| crystal | symmetry | case | functional | theoretical band gap [eV] |
|---|---|---|---|---|
| Nb3AsP2 | Fdd2 | - | HSE06 | 0.0 |
| MgZnAl4O8 | F-43m | +1.5% biaxial strain in the (111) plane, other dimensions held | HSE06@PBE | 6.0 |
| CdMgTe2 | P3m1 | sheared by +1.5% between the [1-100] and [0001] axes | HSE06@PBE | 1.9 |
| beta-Ge3N4 | - | +2.4% strain along the [0001] axis, no transverse cell relaxation | HSE06@PBE | 3.0 |